Simulation summary

| crystal | space group | theory | result |
|---|---|---|---|
| VSiGe | F222 | LAK | density of electronic states g(E) within roughly 0.4 eV on either side of the Fermi level 0.489 states/eV per atom |
| GaScF6 | R-3, #148 | GGA-PBE | ΔE_f -3.28 eV atom⁻¹ |